Computed values

crystal; case; method; remark; log10 of the pre-exponential factor for the reaction from the adsorbed state in s⁻¹ at 250 °C; log10[k(250 °C)/s⁻¹] for the adsorbed precursor state reacting
amorphous SiO2 with 4.1 OH per nm²; "reaction [C2H3O2]* + Mo(NtBu)2(NMe2)2 → NMe2* + [C2H3O2]Mo(NtBu)2(NMe2) (Mo(NtBu)2(NMe2)2 = bis(tert-butylimido)bis(dimethylamido)molybdenum) at a full inhibitor layer of acetic acid (bound by AcOH + OH* → C2H3O2* + H2O; 3.4 per nm²), 1.45 nm² cell, gas at 10 Pa"; transition-state theory on r²SCAN+rVV10; "not checked against measurements; from a constrained structure, not a true saddle; one patch of a glass that a learned potential made; the slab has a lower form; with estimated vibrations"; 11.4; -0.5
a-Si3N4 with an areal density of 4.3 per nm² for NH2 and 4.3 per nm² for NH; "reaction N-H* + Mo(NtBu)2(NMe2)2 → N-Mo(NtBu)2(NMe2)* + HNMe2 (Mo(NtBu)2(NMe2)2 = bis(tert-butylimido)bis(dimethylamido)molybdenum) at a full inhibitor layer of acetylacetone (enol) (bound by Hacac + NH2* → C5H7O2* + NH3; 3.4 per nm²), 1.16 nm² periodic slab, gas held at 10 Pa"; transition-state theory on r²SCAN+rVV10; "not checked against measurements; crowded by its periodic images; from a constrained structure, not a true saddle; its edge-sharing tetrahedra may be unusually reactive; one patch of a glass that a learned potential made; the slab has a lower form; with estimated vibrations"; 10.7; -59.0
clean ruthenium (0001) surface; "reaction [C5H7O2]* + Ru(tmm)(CO)3 → [C5H7O2]Ru(tmm)(CO)2* + CO (Ru(tmm)(CO)3 = tricarbonyl(trimethylenemethane)ruthenium) at a full inhibitor layer of acetylacetone (enol) (bound by Hacac → C5H7O2* + ½ H2; 2.5 per nm²), less one molecule per cell,, 1.57 nm² periodic slab, gas held at 10 Pa"; transition-state theory on r²SCAN+rVV10; "not checked against measurements; from a constrained structure, not a true saddle; the top may be a constrained point on the way into the layer; with estimated vibrations"; 12.8; 5.5
clean tungsten (110) surface; "reaction [C4H12NSi]* + Mo(NtBu)2(NMe2)2 → NMe2* + [C4H12NSi]Mo(NtBu)2(NMe2)* (Mo(NtBu)2(NMe2)2 = bis(tert-butylimido)bis(dimethylamido)molybdenum) at a full inhibitor layer of bis(dimethylamino)dimethylsilane (bound by SiMe2(NMe2)2 → SiC4H12N* + C2H6N*; 1.3 per nm²), 1.48 nm² periodic slab, gas held at 10 Pa"; transition-state theory on r²SCAN+rVV10; "not checked against measurements; a higher saddle may lie on the way; with estimated vibrations"; 9.3; -22.8